compound & case & theory & nuclear quadrupole coupling constant of ¹¹B [MHz] & η_EFG & spin density integrated over the atom's Voronoi cell [electrons] & PAW-sphere s spin population of the atom [electrons] & p-orbital spin population in the atom's PAW sphere [electrons] \\
\hline
3C-carborundum & substitutional Al on the Si site complexed with substitutional B on the C site, 3C polytype, charge -1, spin 1/2, about C3v symmetry, nucleus: B with 3 Si at 1.91 Å and 1 Al at 2.13 Å, part of the defect and with the most spin & HSE06 hybrid DFT & 2.35 & 0.00 & 0.476 & 0.015 & 0.253 \\